delta-WN (P-6m2) by MACE-MPA-0 (machine-learned potential) => Voigt–Reuss–Hill shear modulus 214.6 GPa, isotropic Young's modulus in the Voigt–Reuss–Hill (VRH) scheme 563.4 GPa, elastic constant C11 801.6 GPa, elastic constant C12 428.8 GPa, elastic constant C13 266.1 GPa, elastic constant C33 980.0 GPa; vs measured: WN (phase not stated): Young's modulus 390 GPa (single crystal)
tetragonal ordered AlP0.8As0.2 (I-4) by DFT (r2SCAN) => Voigt–Reuss–Hill shear modulus 50.25 GPa, isotropic Young's modulus in the Voigt–Reuss–Hill (VRH) scheme 126.5 GPa, elastic constant C11 144.2 GPa, elastic constant C12 53.60 GPa, elastic constant C13 64.70 GPa
MgSc2Si2O8 (P-3c1) by MACE-MPA-0 (machine-learned potential) => Voigt–Reuss–Hill shear modulus 27.68 GPa, isotropic Young's modulus in the Voigt–Reuss–Hill (VRH) scheme 75.73 GPa, elastic constant C11 135.4 GPa, elastic constant C12 68.94 GPa, elastic constant C13 79.56 GPa, elastic constant C33 133.2 GPa
tetragonal O1 Sb2 Sr4 (I4/mmm), using the Sr4As2O cell parameters by DFT (PBE) => Voigt–Reuss–Hill shear modulus 31.63 GPa, isotropic Young's modulus in the Voigt–Reuss–Hill (VRH) scheme 81.37 GPa, elastic constant C11 119.4 GPa, elastic constant C12 32.29 GPa, elastic constant C13 37.00 GPa
trigonal Si5 Sn1 (P3m1), using the GeSi5 cell parameters by DFT (PBE) => Voigt–Reuss–Hill shear modulus 44.23 GPa, isotropic Young's modulus in the Voigt–Reuss–Hill (VRH) scheme 116.2 GPa, elastic constant C11 161.4 GPa, elastic constant C12 82.26 GPa, elastic constant C13 61.70 GPa, elastic constant C33 197.8 GPa
6H-cadmium(II) iodide (P3m1) by rVV10 => Voigt–Reuss–Hill shear modulus 8.79 GPa, isotropic Young's modulus in the Voigt–Reuss–Hill (VRH) scheme 23.08 GPa, E − E(R-3m) -0.03 meV per atom; vs measured: CdI2 (CdI2 type, P-3m1): shear modulus 8.51 GPa (298 K, Hill average of single-crystal elastic constants, Brillouin scattering)
WMoS2Te2 (P-6m2) by PET-OMat-S+D3(BJ) (machine-learned potential) => Voigt–Reuss–Hill shear modulus 38.90 GPa, isotropic Young's modulus in the Voigt–Reuss–Hill (VRH) scheme 95.89 GPa, elastic constant C11 176.5 GPa, elastic constant C12 48.22 GPa, elastic constant C13 16.82 GPa, elastic constant C33 76.62 GPa
MnTiP2 (P-3m1) by PET-OMat-S (machine-learned potential) => Voigt–Reuss–Hill shear modulus 83.80 GPa, isotropic Young's modulus in the Voigt–Reuss–Hill (VRH) scheme 205.6 GPa, elastic constant C11 183.8 GPa, elastic constant C12 60.49 GPa, elastic constant C13 104.4 GPa, elastic constant C33 268.2 GPa
B2 ScMg (Pm-3m) by PET-OMat-S (machine-learned potential) => Voigt–Reuss–Hill shear modulus 23.34 GPa, isotropic Young's modulus in the Voigt–Reuss–Hill (VRH) scheme 60.05 GPa, elastic constant C11 56.20 GPa, elastic constant C12 42.24 GPa, elastic constant C44 49.15 GPa, Hill-averaged Poisson ratio 0.287
cubic cesium sodium yttrium fluoride (Cs2NaYF6) (Fm-3m), using the Cs2NaBiF6 cell parameters by PET-OMat-S (machine-learned potential) => Voigt–Reuss–Hill shear modulus 12.85 GPa, isotropic Young's modulus in the Voigt–Reuss–Hill (VRH) scheme 32.65 GPa, elastic constant C11 34.77 GPa, elastic constant C12 18.16 GPa, elastic constant C44 17.22 GPa, Hill-averaged Poisson ratio 0.270
hexagonal ordered Ta0.75Nb0.25C (P-6m2) by MACE-MPA-0 (machine-learned potential) => Voigt–Reuss–Hill shear modulus 79.23 GPa, isotropic Young's modulus in the Voigt–Reuss–Hill (VRH) scheme 218.3 GPa, Hill-averaged Poisson ratio 0.378
monoclinic Ce3 O8 Zr1 (C2/m) by DFT (PBEsol) => Voigt–Reuss–Hill shear modulus 84.35 GPa, isotropic Young's modulus in the Voigt–Reuss–Hill (VRH) scheme 222.5 GPa, Hill-averaged Poisson ratio 0.319, aggregate compressional wave velocity VP 6.703 km/s, shear sound speed (polycrystalline) 3.455 km/s
B2NP (Ima2) by PET-MAD-S 1.6 (machine-learned potential) => Voigt–Reuss–Hill shear modulus 154.6 GPa, isotropic Young's modulus in the Voigt–Reuss–Hill (VRH) scheme 377.4 GPa, Γ-point frequency of the computational cell's topmost phonon branch 1021 1/cm, energy difference ΔE with respect to the R3m ordered configuration -9.726 meV per atom
trigonal Al3 As1 Sb2 (P3m1) by PET-OMAD-S (machine-learned potential) => Voigt–Reuss–Hill shear modulus 29.30 GPa, isotropic Young's modulus in the Voigt–Reuss–Hill (VRH) scheme 74.49 GPa, elastic constant C11 97.92 GPa, elastic constant C12 34.21 GPa, elastic constant C13 29.08 GPa, elastic constant C33 107.6 GPa
orthorhombic Al4 Bi1 P3 (Amm2) by PET-OMAD-S (machine-learned potential) => Voigt–Reuss–Hill shear modulus 31.61 GPa, isotropic Young's modulus in the Voigt–Reuss–Hill (VRH) scheme 82.02 GPa, Hill-averaged Poisson ratio 0.297, aggregate compressional wave velocity VP 5.419 km/s, shear sound speed (polycrystalline) 2.910 km/s, Debye temperature from elastic constants 341.2 K
HgZnO2 (P3m1) by SevenNet-l3i5 (machine-learned potential) => Voigt–Reuss–Hill shear modulus 22.28 GPa, isotropic Young's modulus in the Voigt–Reuss–Hill (VRH) scheme 62.07 GPa, elastic constant C11 114.1 GPa, elastic constant C12 73.80 GPa, elastic constant C13 81.08 GPa, elastic constant C33 200.4 GPa
rock-salt scandium mononitride (Fm-3m) by rVV10 => Voigt–Reuss–Hill shear modulus 155.0 GPa, isotropic Young's modulus in the Voigt–Reuss–Hill (VRH) scheme 368.9 GPa, elastic constant C11 386.6 GPa, elastic constant C12 104.2 GPa, elastic constant C44 165.0 GPa, Hill-averaged Poisson ratio 0.190
rhombohedral ordered AlAs0.8Sb0.2 (R3m) by MACE-MPA-0+D3(BJ) (machine-learned potential) => Voigt–Reuss–Hill shear modulus 32.49 GPa, isotropic Young's modulus in the Voigt–Reuss–Hill (VRH) scheme 86.17 GPa, elastic constant C11 133.0 GPa, elastic constant C12 59.84 GPa, elastic constant C13 53.66 GPa, elastic constant C33 144.0 GPa
cubic O6 Pb1 Sn1 V2 (Fm-3m) by PET-OMat-S (machine-learned potential) => Voigt–Reuss–Hill shear modulus 51.65 GPa, isotropic Young's modulus in the Voigt–Reuss–Hill (VRH) scheme 140.3 GPa, elastic constant C11 200.8 GPa, elastic constant C12 147.0 GPa, elastic constant C44 79.83 GPa, Hill-averaged Poisson ratio 0.358
tetragonal Hf1 Nb1 O4 (P4/mmm) by MACE-MPA-0 (machine-learned potential) => Voigt–Reuss–Hill shear modulus 92.86 GPa, isotropic Young's modulus in the Voigt–Reuss–Hill (VRH) scheme 250.2 GPa, elastic constant C11 400.1 GPa, elastic constant C12 290.2 GPa, elastic constant C13 135.1 GPa, elastic constant C33 535.4 GPa
TlLuTe2 (R-3m), on the lattice of TlSbTe2 by DFT (PBE) => Voigt–Reuss–Hill shear modulus 18.85 GPa, isotropic Young's modulus in the Voigt–Reuss–Hill (VRH) scheme 46.87 GPa, elastic constant C11 55.39 GPa, elastic constant C12 14.53 GPa, elastic constant C13 21.61 GPa
cubic strontium tin oxide (SrSnO3) (Pm-3m), using the SrTiO3 cell parameters by WC => Voigt–Reuss–Hill shear modulus 128.2 GPa, isotropic Young's modulus in the Voigt–Reuss–Hill (VRH) scheme 332.8 GPa, elastic constant C11 528.5 GPa, elastic constant C12 148.1 GPa, elastic constant C44 97.90 GPa
rhombohedral Al1 Bi1 Fe2 O6 (R3) by MACE-MPA-0 (machine-learned potential) => Voigt–Reuss–Hill shear modulus 60.10 GPa, isotropic Young's modulus in the Voigt–Reuss–Hill (VRH) scheme 159.7 GPa, elastic constant C11 262.0 GPa, elastic constant C12 128.8 GPa, elastic constant C13 99.55 GPa, elastic constant C33 225.0 GPa
monoclinic Ag3 Cu3 Sn2 (Pm) by SevenNet-0 (machine-learned potential) => Voigt–Reuss–Hill shear modulus 14.92 GPa, isotropic Young's modulus in the Voigt–Reuss–Hill (VRH) scheme 42.43 GPa